Compound  Symmetry  Theory  Result
Pt2InGa  P4/mmm  MACE-MPA-0 (machine-learned potential)  ΔH_f -0.45 eV/atom
BaSiCl4F2  I4/mmm  r²SCAN  cell volume per atom 29.6 Å^3/atom